Computed values

Li₂Fe₄O₃F₈ (P1̄) by r2SCAN+U -> net magnetization 0.0 μB per atom
Hf₃Fe₈Ge (R3m) by DFT-r2SCAN -> net magnetization 1.3 μB per atom
Ca₃Mn₂Ir₂O₁₂ (P1) by r2SCAN+U -> net magnetization 0.1 μB per atom
Sc₅Sn₃Se (P6₃/mcm) by DFT-r2SCAN -> net magnetization 0.0 μB per atom
FeSb4 (C2221) by DFT-r2SCAN -> net magnetization 0.0 μB per atom
Cs₂Am₃O₆ (C2/m) by DFT-r2SCAN -> net magnetization 1.5 μB per atom
La₂Y₃Si₄ (P2₁/c) by DFT-r2SCAN -> net magnetization 0.1 μB per atom
Zr₃CoNiPdAl₃ (P6̄) by DFT-r2SCAN -> net magnetization 0.0 μB per atom
Sc₅Ag (P4/mmm) by DFT-r2SCAN -> net magnetization 0.2 μB per atom
spinel mercury chromite by r2SCAN+U -> net magnetization 0.9 μB per atom
CoNi₂GeH (P4/mmm) by DFT-r2SCAN -> net magnetization 0.0 μB per atom
Ni₂RhSn (C2/m) by DFT-r2SCAN -> net magnetization 0.2 μB per atom
Ba₆AuN₃ (P2₁/m) by r2SCAN+rVV10 -> net magnetization 0.0 μB per atom
NaEu3Ti4O12 (Pm) by DFT-r2SCAN -> net magnetization 1.0 μB per atom
AgCuRuO₄ (Imma) by DFT-r2SCAN -> net magnetization 0.3 μB per atom
KN₂ (C2/m) by DFT-r2SCAN -> net magnetization 0.0 μB per atom